G0W0 from r2SCAN + r2SCAN relaxation energies predicts that nickel at an interstitial site (Ni_i) in t-HfO2 (remark: a lower state may be missing; less sure for a partly filled d or f shell; the host's gap may be too narrow; not converged with the cell's size; not checked against measurements) has an ε(0/2−) − Ev of 5.19 eV.